Simulation summary

crystal & space group & functional & formation energy per atom [eV atom⁻¹] & expt. \\
\hline
Mn$_{9}$Pd$_{10}$Ge$_{8}$ & R3 & r2SCAN & -0.40 & - \\
half-Heusler TaFeSb & - & r2SCAN+rVV10 & -0.20 & - \\
Cs$_{2}$Ti$_{5}$O$_{10}$ & Cmcm & r2SCAN & -3.06 & - \\
CsB$_{2}$C$_{4}$N & P3 & r2SCAN+rVV10 & -0.43 & - \\
MoB$_{2}$O$_{6}$ & P-1 & r2SCAN & -2.24 & - \\
GeS$_{2}$ & P4$_{2}$/nmc & r2SCAN+D4 & -0.38 & GeS2 (phase not stated): formation enthalpy = -125.4 kJ/mol (298 K) \\
Pb$_{2}$Sc$_{5}$Zr$_{2}$N$_{6}$ & P6$_{3}$/mmc & r2SCAN+rVV10 & -1.80 & - \\
Sm$_{6}$ReO$_{12}$ & R-3 & r2SCAN & -3.37 & - \\